DFT results

r2SCAN+rVV10 predicts that PuCl3 (R-3) has a sizes of spin moments (with spin-orbit coupling, Pu) of 4.53 μB. DFT-r2SCAN predicts that Y2MnPt3Al4 (P-4m2) has a sizes of spin moments (with spin-orbit coupling, Mn) of 3.66 μB.